Calculated properties

ZrHfO4 (space group Cmmm), Pb substituting for Zr by HSE06 (remark: spin-orbit coupling matters here, and is left out; the host's gap may be too narrow) => transition level above valence band (0/-2) 2.98 eV, transition level below conduction band (0/-2) 2.34 eV
amorphous InGaZnO4 (cooled at 270 K/ps), Zn atom (bonded to 5 O; 3.87 Å from the defect) at interstitial H (charge -1; as a hydroxyl; nearest metals Zn at 2.2 Å, Zn at 2.3 Å, In at 2.5 Å, In at 2.6 Å and In at 2.7 Å) by LAK on r²SCAN geometries (remark: such values missed their lab check; a learned potential made the glass; metals trap two of the electrons, and in HSE06 such forms are almost never as stable as charge +1; includes a lasting rearrangement of the glass) => quadrupole coupling C_Q of ⁶⁷Zn 21.0 MHz
GaN, O in an interstitial position, in the lowest-lying minimum on its diffusion path by r2SCAN (remark: a rival form or path lies close; not checked against measurements) => relaxation volume (charge 0) 10.5 Å³
isolated Se atom on unsupported monolayer WS2 (1H phase) with one upper-surface S vacancy by rev-vdW-DF2 on r²SCAN+rVV10 geometries (remark: barely checked against measurements) => binding energy (at its deepest site, against the free atom, positive if bound) 5.37 eV
amorphous Al2O3 surface with 7.2 OH groups per nm², band of the Al-O stretch of OH bonded to Al (mixed with the bend of OH bonded to Al; motion of the slab's own bonds; the 2nd highest in wavenumber of 3 such; one mode per cell), 1.1 nm² per periodic cell by PBEsol (remark: not checked against measurements; one small patch, and a learned potential made the glass; rough, from few k-points) => infrared intensity (per cell, summed over both in-plane directions) 94 km/mol
the reaction MoO2(acac)2(g) + CH3CH(CH3)OH(g) → Mo(s) + CH3C(CH3)O(g) + 4 CH3CHO(g) + 2 CO(g), acac: acetylacetonate by rev-vdW-DF2 (remark: this method missed its lab check, putting depositions too far uphill) => electronic reaction energy 6.16 eV, reaction free energy with each gas at 1 bar (200 °C) 1.55 eV, reaction free energy with each gas at 1 bar (300 °C) 0.69 eV, reaction free energy with each gas at 1 bar (400 °C) -0.16 eV
the reaction SiCl* → Cl* + Si* on Si-terminated NiSi2(111) by rev-vdW-DF2 (remark: the barrier may be too low, as DFT didn't follow the whole path) => Si-Cl distance in the transition state (breaking bond) 3.57 Å, magnitude of the transition state's imaginary frequency (rigid slab) 59 cm-1, net Bader charge on the adsorbate in the transition state -0.45 e, zero-point correction to the forward barrier -0.02 eV
the transition state of the gas-phase ligand exchange RhH(CO)4 + SiH2Cl2 → RhCl(CO)4 + SiH3Cl, singlet path by ωB97X-D3(BJ) => Rh-H distance (breaking bond) 2.34 Å, Rh-H Mayer bond order (breaking bond) 0.12, Si-Cl distance (breaking bond) 2.52 Å, Si-Cl Mayer bond order (breaking bond) 0.48, Rh-Cl distance (forming bond) 3.10 Å, Rh-Cl Mayer bond order (forming bond) 0.21
the reactant complex of the gas-phase ligand exchange Ni(CH2CHCH2)2 + Al(CH3)3 → Ni(CH2CHCH2)(CH3) + Al(CH2CHCH2)(CH3)2, singlet by ωB97X-D3(BJ) => Ni-C distance (bond that the reaction breaks) 1.99 Å, Ni-C Mayer bond order (bond that the reaction breaks) 1.80, Al-C distance (bond that the reaction breaks) 1.98 Å, Al-C Mayer bond order (bond that the reaction breaks) 1.03, Ni-C distance (bond that the reaction forms) 2.93 Å, Ni-C Mayer bond order (bond that the reaction forms) 0.04
the gas-phase dissociation YH2(OH)⁺ (rearranged) → YH2 + OH⁺ by ωB97M-V//ωB97X-D3(BJ) (remark: not checked against measurements) => dissociation energy at 0 K 11.49 eV
amorphous HfO2 between Ru(0001) electrodes, model's 3 Hf atoms bonded to eight O in the amorphous HfO2 in a stack by PBEsol on r²SCAN geometries (remark: atoms' shifts narrowly missed their lab check; one small model of the interface; the stack has a lower, rebuilt form; the shift's zero is unsure by a few tenths of an eV; the frozen core made Hf's shifts 21% too large in test molecules) => mean initial-state Hf 4f binding-energy shift (relative to the mean line 3 to 5.5 Å from the metal in the amorphous HfO2) -0.06 eV, lowest initial-state Hf 4f binding-energy shift (relative to the mean line 3 to 5.5 Å from the metal in the amorphous HfO2) -0.44 eV, highest initial-state Hf 4f binding-energy shift (relative to the mean line 3 to 5.5 Å from the metal in the amorphous HfO2) 0.28 eV
I atom transfer from adsorbed SiBrI3 to the Si-terminated NbSi2(10-12) surface, leaving SiBrI2* by rev-vdW-DF2 (remark: not checked against measurements) => reaction energy (each species adsorbed separately) -1.65 eV